First-principles data

Ca<sub>2</sub>CdC<sub>3</sub>N<sub>6</sub> (C2/m, No. 12)
functional: PBEsol
hole mass (harmonic mean over directions): 1.084 m_e
shear modulus (Hill average): 20.25 GPa
Young's modulus (Hill average): 56.07 GPa
highest zone-centre vibration of the computed cell: 2070 cm⁻¹
energy of mixing from CaCN2 and CdCN2 in the R-3m structure: 0.820 meV/atom
Poisson's ratio (Hill average): 0.385

ZrTiC2 (Pmmn)
functional: PBEsol
energy of formation: -0.9 eV/atom

Sr<sub>2</sub>SeS (P4/mmm, No. 123)
functional: PBEsol+D3(BJ)
mean electronic relative permittivity: 5.016
long-wavelength refractive index (mean over directions): 2.240
birefringence (extraordinary less ordinary index): -0.003

NiPdMn<sub>2</sub> intermetallic (I4/mmm, No. 139)
functional: LAK
remark: not the ground state
theoretical band gap: 0.0 eV